When slip by 1/3[-12-10] on (10-10) in CdS (space group P63mc) (between atomic planes 2.32 Å apart, under 3% compressive strain along the plane's normal, counting the work against that constant stress) is calculated with PBEsol on r²SCAN geometries (remark: not checked against measurements), the unstable stacking fault energy (relaxed only along the normal) is 562 mJ/m².
When 1/3[-12-10](10-11) slip in ruthenium (space group P63/mmc) is calculated with LDA on r²SCAN geometries (remark: not checked against measurements), the unstable stacking fault energy (relaxed only along the normal) is 1847 mJ/m².
When slip by [010] on (101) in IrSi (space group Pnma) (between atomic planes 1.69 Å apart, axes b < a < c) is calculated with RPBE on r²SCAN geometries (remark: not checked against measurements), the unstable stacking fault energy (also relaxed sideways) is 915 mJ/m².
We ran HSE06 on r²SCAN geometries on 1/6[11-2](111) slip in silicon carbide (space group F-43m) (in the glide set, with 10×10²⁰ free electrons per cm³) (remark: not checked against measurements) and found that its unstable stacking fault energy (relaxed only along the normal) is 3140 mJ/m² and its fault energy after the whole slip (relaxed only along the normal) is 70.0 mJ/m².